DFT (r2SCAN) gives the 18 non-hydroxyl O atoms (those within 4 Å of the defect) at an O vacancy holding two H (charge +2; as one H on metal and a hydroxyl; the missing O was bonded to 2 Ga and 1 Zn; nearest metals Ga at 1.9 Å, Ga at 1.9 Å, Zn at 2.6 Å, In at 3.6 Å and Ga at 3.8 Å) in amorphous InGaZnO4 of low density (5.24 g/cm³) (remark: not checked against measurements; a learned potential made the glass; without the cell's charged background, about 0.2 eV higher per unit of positive charge) an average initial-state O 1s core-level binding energy shift relative to the same atoms in the defect-free structure of 0.06 eV.
DD-RSH-CAM predicts that Ga on Si's site in α-quartz SiO2 [P3221] (remark: this charge state isn't settled) has a nearest-neighbour distance d$_{NN}$ of Ga (neighbour: O), charge 0 of 1.74 Å, a gallium displacement from the lattice site in the 0 charge state of 0.31 Å, a nearest-neighbour distance d$_{NN}$ of Ga (neighbour: O), charge -1 of 1.78 Å, a gallium displacement from the lattice site in the -1 charge state of 0.10 Å, a nearest-neighbour distance d$_{NN}$ of Ga (neighbour: O), charge -3 of 1.85 Å and a gallium displacement from the lattice site in the -3 charge state of 0.29 Å.